bond-breaking step CH₂* → CH* + H* on iodine-precovered iridium (111), 5.8 I nm⁻², 1.03 nm² cell
functional: harmonic transition-state theory on optB88-vdW//rev-vdW-DF2
remark: the same calculation in rev-vdW-DF2 missed its lab check on clean surfaces' barriers; the saddle is mainly another motion than the bond's breaking
300 °C reverse rate constant per site at unit coverages, log10(k/s⁻¹): 5.9